We ran vdW-DF2 on Ba2Sr2CuAgSb2 (space group P-4m2) and found that its energy of mixing from BaSrAgSb and BaSrCuSb in the F-43m structure is 0.653 meV/atom.